Computed values

We ran DFT-PBEsol on diffusion of the pair of substitutional S and a vacancy on Ni sites in bulk NiAl (remark: the same calculation in r2SCAN missed its lab check) and found that its migration energy is 2.70 eV. When the band of the bend of OH bonded to Si (mixed with the Si-O stretch of OH bonded to Si; the lower in wavenumber of 2 such; one mode per cell) at the reacting site after the step O-Hf(C5H5)(OH)2* + H2O → O-Hf(OH)3* + CpH (earlier: HfCp(NMe2)3 binds at O-H and loses NMe2 as HNMe2, then H2O replaces the grafted group's NMe2 with OH, releasing HNMe2 (twice)) on alpha-cristobalite SiO2 (101) surface carrying 4.9 × 10¹⁴ single silanols/cm² (in-plane cell area of 1.6 nm²) is calculated with DFT-PBEsol (remark: such values missed their lab check in r2SCAN+rVV10; the product may have lower forms), the harmonic normal-mode frequency is 988 cm⁻¹. We ran LAK on r2SCAN geometries on an O atom (of a hydroxyl; neighbours In at 2.24 Å (which has 6 O), In at 2.40 Å (6 O), In at 2.47 Å (6 O); H at 0.977 Å; 0.98 Å from the defect) at interstitial H (charge +1; as a hydroxyl; nearest metals In at 2.4 Å, In at 2.6 Å, In at 2.6 Å, In at 2.8 Å and In at 2.9 Å) in In-Ga-O in the amorphous phase (In:Ga at. ratio 3:1) (remark: such values missed their lab check; a learned potential made the glass) and found that its ¹⁷O QCC (C_Q) is -6.33 MHz and its asymmetry η_Q of the quadrupole coupling tensor is 0.67. When the thermal (non-plasma) ABC-type ALD of Ni on Ni(111) with A = NiCp2, B = O2, C = H2 (doses: 10 Pa for 2 s then 100 Pa for 10 s then 100 Pa for 10 s, with 5 s purges) is calculated with a mean-field microkinetic model on optB88-vdW//rev-vdW-DF2 (worse than guessing on published processes) (remark: this model missed its lab check; the model has no sink for the precursor's carbon, so any that stays limits growth; no sign that the precursor is stable; the window has gaps), the maximum ALD window temperature in a 50–400 °C scan is 400 °C. We ran LAK on r2SCAN geometries on an O atom (bonded to 1 In and 3 Zn; 3.84 Å from the defect) at an O vacancy (charge +2; the missing O was bonded to 2 In and 2 Zn; nearest metals Zn at 2.0 Å, In at 2.4 Å, Zn at 2.6 Å, In at 2.9 Å and Zn at 3.3 Å) in In-Zn-O in the amorphous phase (In:Zn at. ratio 1:5) (remark: such values missed their lab check; a learned potential made the glass) and found that its ¹⁷O QCC (C_Q) is 2.43 MHz. We ran ωB97X-D3(BJ) on the product complex of the gas-phase reaction Al(CH3CH(CH3)O)(CH3)2 + SiF(OSiH3)3 → Al(CH3CH(CH3)O)(CH3)F + Si(CH3)(OSiH3)3 (singlet; second reactant: a molecular model of a fluoride; surface modeled: silica) and found that its S − S(separated reactants) at 298 K and 1 bar is -238.9 J/(mol K), its additional inter-reactant Al–O bond distance is 1.86 angstrom, its Al–O Mayer BO (additional inter-reactant bond) is 0.62, its additional inter-reactant O–Si bond distance is 1.97 angstrom, its O–Si Mayer BO (additional inter-reactant bond) is 0.52 and its Σq_Hirshfeld (atoms of reactant 1) is 0.28 e. When the first transition state in the aqueous cleavage of the Si-C bond of Si(OH)3-CH3 (a cluster model of a low-k organosilicate) by F⁻ (no further explicit waters, etchant at 1 mol/L, associative path; at this point: Si-F forms) is calculated with ωB97M-V/SMD//B3LYP-D4, the Wiberg bond order (WBO) of the silicon–carbon bond to the leaving group is 0.77, the IAO charge on the central Si atom is 1.83 e, the IAO charge q(C) of the leaving atom is -0.94 e and the Wiberg bond index of the forming Si–F bond is 0.18. We ran B2GP-PLYP-D3(BJ)//ωB97X-D3(BJ) on the gas-phase dissociative ionization e⁻ + CoCp(CO)(SMe2) → CoCp(CO) + Me2S⁺ + 2 e⁻ (remark: not checked against measurements; the double hybrid and the other functionals disagree; a ground state's spin is unsure) and found that its 0 K thermochemical limit for the reaction is 10.18 eV. We ran LC-ωPBE-D3(BJ)/SMD//B3LYP-D4 on low-k OSG Si-C scission by OH⁻(aq) with N(CH3)4⁺(aq) (cluster model Si(OH)2F-CH3) (3 additional explicit water molecules, 1 M preassociated etchant, associative pathway) (remark: this method missed its lab check; B3LYP-D4 and ωB97M-V disagree, so the saddle may be misplaced) and found that its maximum Gibbs energy rise from the reactants or any minimum to a later transition state at 25 °C is 138.0 kJ/mol and its common logarithm of the transition-state theory (TST) rate per bond per second with 1 molar pre-associated etchant at 25 °C is -11.4. We ran DFT (LDA) on wurtzite Zn0.67Mg0.33O with Ga on 4.17% of the cation sites and compensating vacancies on 2.08% of the cation sites (stress-free, one quasi-random Zn29Mg16Ga2O48 cell, uniform polarization reversal through the layered hexagonal structure) (remark: the same calculation in r2SCAN+rVV10 missed its lab check; real films switch at far lower fields) and found that its intrinsic coercive field from the maximum slope of the switching path, forward is 10.7 MV/cm and its ideal coercive field from the steepest point of the switching energy profile, backward is 9.2 MV/cm. We ran r2SCAN with a full core hole on an O atom (neighbours Ga at 1.85 Å (which has 4 O), Ga at 1.88 Å (5 O), Ga at 1.99 Å (5 O)) in amorphous In-Ga-Zn oxide (In:Ga:Zn = 3:1:1) (defect-free, quenched sample 7, 1 eV broadening, energy scale calibrated to ZnO's measured peak) (remark: such values missed their lab check; a learned potential made the glass) and found that its photon energy at which the O K-edge absorption cross section first reaches 0.25 Mb is 532.43 eV, its spectral centroid E_c of the oxygen K-edge absorption in the range 528 to 548 eV is 539.01 eV, its X-ray absorption peak energy E_p (O K edge, 1st of 2 peaks) is 534.9 eV and its energy of the 2nd of 2 maxima in the oxygen K-edge X-ray absorption spectrum is 541.2 eV. When antimony diffusing by the vacancy mechanism in cubic Mo3Al (Pm-3n, no. 223) (from substitutional Sb on the Mo sublattice plus an Mo vacancy, the most stable pair having Sb on an Al site) is calculated with optB86b-vdW on r2SCAN geometries (remark: the same calculation in r2SCAN missed its lab check; an upper bound), the activation energy for diffusion with a frozen-in vacancy concentration is 1.90 eV. When N2H4(ads) → 2 NH2(ads) on Mo(110) with 6.2 preadsorbed I atoms per nm² (in-plane cell area 1.12 nm²) is calculated with optB88-vdW//rev-vdW-DF2 (remark: the same calculation in rev-vdW-DF2 missed its lab check on clean surfaces' barriers; only an estimate, as no saddle converged), the intrinsic activation energy of the surface step, from the adsorbed reactant is 0.67 eV, the E_TS − E(separately adsorbed products) is 3.17 eV and the transition-state destabilization relative to the clean surface, both energies referenced to the gas (positive = less stable) is 0.99 eV. When AlH3I* → AlH3* + I* on Al/Cu-terminated η2-CuAl(001) (axes b < c < a) is calculated with harmonic transition-state theory on r2SCAN+rVV10//rev-vdW-DF2 (remark: the same calculation in rev-vdW-DF2 missed its lab check on barriers), the base-10 logarithm of the forward reaction rate constant in s⁻¹ at 200 °C is 8.5, the base-10 logarithm of the forward reaction rate constant in s⁻¹ at 300 °C is 9.1, the base-10 logarithm of the forward reaction rate constant in s⁻¹ at 400 °C is 9.6 and the log10 of the reverse rate constant in s⁻¹ at 300 °C, per site at unit coverages is 9.4. When an O atom (neighbours Zn at 1.96 Å (which has 4 O), Zn at 1.97 Å (4 O), Zn at 2.04 Å (4 O), Zn at 2.05 Å (4 O)) in Ga-Zn-O in the amorphous phase (Ga:Zn at. ratio 1:5) (sample 6, generated by quenching, no defect introduced, smeared by 1 eV, energy axis anchored to the peak position measured for ZnO) is calculated with LAK with a full core hole on r2SCAN geometries (remark: not checked against measurements; a learned potential made the glass), the O K-edge XANES peak height (absolute cross section, peak 1 of 4) is 1.14 Mb, the oxygen K-edge photoabsorption cross section at peak 2 of 4 is 1.14 Mb, the O K-edge XAS peak height (absolute cross section, 3rd of 4 peaks) is 0.44 Mb and the oxygen K-edge X-ray absorption cross section at peak 4 of 4 is 0.54 Mb. We ran PBEsol ΔSCF on r2SCAN+rVV10 geometries on an Al atom (in C2H6Al; bonded to 2 C, and to 2 O of the surface) of the adsorbed product of the step O-H* + AlMe3 → O-AlMe2* + CH4 on Ge(100)-(2×1), with one OH and one H on each dimer, and every OH on the same side of the row (coverage 0.78 per nm²) (remark: its lab check passed, but had no case like this; its calibration, in a metal, may not carry over; the product may have lower forms) and found that its Al 2p3/2 BE (vs. E_vac of the adsorbate-free surface, one-point calibration to experiment) is 77.24 eV. We ran r2SCAN-D4/SMD//B3LYP-D4 on H2O2-mediated oxidation of the Si-Si bond of SiF3-SiF3 (cluster model for Si) in water (extra explicit H2O: 3, etchant: 1 mol/L, reaction type: multistep oxidation) (remark: this method missed its lab check) and found that its Gibbs energy of the hydrogen-transfer transition state TS5 referenced to infinitely separated reactants at 25 °C is -3.1 kJ/mol, its Gibbs free energy of the fifth intermediate (adduct) relative to the separated reactants at 25 °C is -5.9 kJ/mol, its Gibbs energy at 25 °C of the sixth reaction intermediate (adduct) minus that of the separated reactants is -23.4 kJ/mol, its Gibbs energy of the seventh transition state relative to the separated reactants (2 Si-O bonds form, Si-Si breaks, O-O breaks and H transfer, 25 °C) is -42.0 kJ/mol and its ΔG of the product complex vs. separated reactants (25 °C) is -595.6 kJ/mol. When the reaction In-O + HBr → In-Br + H-O of one molecule with one In-O bond in InGaZnO4 with an amorphous structure (at one 2.19 Å bond picked for a low transition state, with the attacked In bonded to 6 O, and the leaving O to 1 Zn and 3 In at angles of 93°, 98° and 128° to the bond, in the product) is calculated with r2SCAN+rVV10 (remark: a learned potential made the glass; other bonds change too; the molecule falls apart with no barrier; the attacked bond doesn't fully break), the In(attacked)–O(leaving) distance is 2.54 angstrom, the d(In–Br) between the attacked atom and the Br from the molecule is 2.93 angstrom, the interatomic distance between the reacting molecule's Br and the migrating H is 2.74 angstrom and the distance d(O–H) between the leaving and transferred atoms is 0.98 angstrom. We ran PBE0-D3(BJ)/SMD//B3LYP-D4 with no outer waters on the aqueous conversion of [Mg(C3H2O4)(OH)(H2O)3]⁻ (octahedral, singlet, ligand bound by 2 carboxyl O) to [Mg(C3H2O4)(OH)(H2O)4]⁻ (octahedral, singlet, ligand bound by 1 carboxyl O) (balanced by liquid water; ligand, in any protonation state: malonate) (remark: not checked against measurements) and found that its standard Gibbs free energy change at 25 °C is 14.7 kJ/mol. We ran transition-state theory with Eckart tunneling on r2SCAN-D4//ωB97X-D3(BJ) on the gas-phase protolysis Rh(C2H4)2(acac) + N2H4 → Rh(NH2NH)(C2H4)2 + Hacac (Hacac: acetylacetone (enol), acac: acetylacetonate) (remark: the same calculation in ωB97M-V missed its lab check on rates; a lower saddle may exist; another path may be far faster) and found that its log₁₀ of the second-order rate constant (cm³ molecule⁻¹ s⁻¹) in the infinite-pressure limit at 100 °C is -25.9, its log₁₀ of the second-order rate constant (cm³ molecule⁻¹ s⁻¹) in the infinite-pressure limit at 200 °C is -23.4, its log₁₀ of the second-order rate constant (cm³ molecule⁻¹ s⁻¹) in the infinite-pressure limit at 300 °C is -21.8 and its log₁₀ of the second-order rate constant (cm³ molecule⁻¹ s⁻¹) in the infinite-pressure limit at 400 °C is -20.6. We ran B3LYP-D4/C-PCM on the breaking of the Si-O bond in a cluster model of SiO2, SiF3-OSiF3, by HF with H3O⁺ participation in the aqueous phase (3 additional explicit water molecules, 1 M preassociated etchant, associative pathway) (remark: this method missed its lab check) and found that its ΔG at 25 °C from the lower to the upper of the two points defining the ωB97M-V barrier is 36.6 kJ/mol. When the product complex (PC) for the ligand exchange RuH(O)F3(g) + BH3(g) → RuH2(O)F2(g) + BH2F(g) (S = 0) is calculated with ωB97X-D3(BJ), the r(B–F) for the bond made in the reaction is 1.48 angstrom and the MBO(B–F) for the bond formed during the reaction is 0.70. When planar-constrained hexagonal h-GaN with 16.7% of the cations replaced by Mg and 16.7% by Si (lattice-matched in plane to wurtzite (0001), biaxially strained by +2%, one SQS supercell (Ga32Mg8Si8N48)) is calculated with DFT (LDA) (remark: not checked against measurements), the a-axis length is 3.206 angstrom and the lattice parameter c is 4.677 angstrom. When interstitial copper diffusion in cubic scandium oxide (Ia-3, no. 206) (path: the lowest for long-range travel, charge +2) is calculated with DFT-r2SCAN (remark: a rival form or path lies close; the supercell may bias an open shell's anisotropy; not checked against measurements), the lowest principal component of the activation elastic dipole tensor, transition state minus the orientation average of the ground state (positive if the crystal expands) is -5.1 eV, the ΔP_2 (ΔP_1 ≤ ΔP_2 ≤ ΔP_3), principal values of the saddle-point elastic dipole minus the orientation-averaged ground-state dipole, positive = expansive is 3.9 eV and the max. principal value of the migration dipole tensor, transition state minus orientational average of the ground state (> 0 for expansion) is 7.7 eV. We ran HSE06 on r2SCAN+rVV10 geometries on a bilayer of WSiGeN4 (N-Ge-N-W-N-Si-N from the bottom) on WSi2N4 in AbBcBbA CbBaBbC stacking (sites lettered from the bottom, anions in capitals, strained to a common lattice) (remark: not checked against measurements) and found that its Γ-point valence band edge referenced to the upper vacuum level is -4.911 eV, its fraction of the VBM state localized on layer 1 from the bottom is 99 %, its fraction of the VBM state localized on layer 2 from the bottom is 1 %, its conduction band edge at K with respect to the vacuum level above the slab is -2.976 eV, its CBM weight on layer 1 from the bottom is 0.00 % and its CBM weight on layer 2 from the bottom is 100 %. We ran r2SCAN+rVV10 on interstitial Ta in GaAlSb2 (P-4m2) (an ordered alloy) and found that its Ta–Ga nearest-neighbour bond length for charge +2 is 2.74 angstrom, its Ta–Ga nearest-neighbour bond length for charge +1 is 2.64 angstrom and its Ta–Ga nearest-neighbour bond length for charge 0 is 2.60 angstrom. We ran LAK on r2SCAN geometries on Hg-substituted InAs (F-43m, In-site dopant fraction 6.25%, dopant concentration 1.1×10²¹ cm⁻³) (periodically repeated neutral impurity, at the pure host's r2SCAN+rVV10 lattice constants, SOC not included) (remark: not checked against measurements) and found that its hole–dopant scattering potential (rms matrix element × cell volume) for states 0.73 Å⁻¹ apart and 0.26 eV from the band edge is 110 eV Å³. When strontium on the aluminum site in cubic ordered Ga0.875Al0.125As (F-43m, no. 216) (ordered alloy, elemental reference states for all atomic chemical potentials) is calculated with DFT-HSE06 (remark: not checked against measurements), the defect formation energy with E_F halfway between the VBM and CBM is 1.72 eV, the q minimizing the formation energy E_f(q) at E_F = E_g/2 above the VBM is -1 e, the defect formation energy of the 0 charge state for E_F at the valence band edge is 2.04 eV and the defect formation energy of the -1 charge state for E_F at the valence band edge is 2.46 eV. We ran rev-vdW-DF2 with HSE06 band edges on tellurium on the arsenic site in tetragonal ordered AlSb0.5As0.5 (P-4m2, no. 115) (ordered alloy, elemental reference states for all atomic chemical potentials) (remark: not checked against measurements) and found that its defect formation energy with E_F halfway between the VBM and CBM is 0.33 eV and its q minimizing the formation energy E_f(q) at E_F = E_g/2 above the VBM is 1 e. We ran DFT-r2SCAN on a free-standing 1.16 nm thick (101) film of tetragonal Al3Hf (I4/mmm, no. 139) (D0_22, 13-layer slab, both surfaces Al-terminated, cleavage plane 0.90 Å above the next Al plane, T = 300 K, transport along [1-1-1]) (remark: not checked against measurements; partly reconstructed from the ideal cut) and found that its width-normalized ballistic conductance is 5.18 G₀/nm, its ballistic conductance per unit cross-sectional area is 0.345 ×10¹⁵ S/m², its per-area ballistic conductance ratio (G/A)/(G/A)_bulk is 0.711 and its conductivity normalised by its bulk value at the same constant τ is 0.564. When the recoil ejection of AlO from the surface of (110) surface of aluminum, initially bare, with 4.4 oxygen atoms added per square nanometer (recoil of 11.85 eV along the outward normal given to the entire AlO group with the ligands it shares with neighbours, 1 Al–Al, 3 Al–O and 1 O–Al bonds to the surface, Al 0.94 Å beneath the top atom, cell area 0.90 nm², 0 K, one trajectory, leaving fragment counted as the kicked atoms and ligands that stayed on, excluding any that detached) is calculated with r2SCAN molecular dynamics, the drag-back force on the escaping fragment at 7.54 fs is 5.30 eV/Å, the drag-back force on the escaping fragment at 16.08 fs is 6.25 eV/Å, the drag-back force on the escaping fragment at 26.17 fs is 5.23 eV/Å, the drag-back force on the escaping fragment at 40.06 fs is 3.72 eV/Å, the drag-back force on the escaping fragment at 62.56 fs is -1.56 eV/Å and the drag-back force on the escaping fragment at 83.57 fs is 2.26 eV/Å. When the reaction Si2H6* → SiH3SiH2* + H* on Ru/Si-terminated CsCl-type RuSi(110) with 6.2 CO per nm² preadsorbed (in-plane cell area 0.97 nm²) is calculated with optB88-vdW//rev-vdW-DF2 (remark: not checked against measurements; an adsorbate has partly split; an adsorbed state may be short-lived; it may split as it lands), the energy of reaction with all species adsorbed separately is -0.84 eV.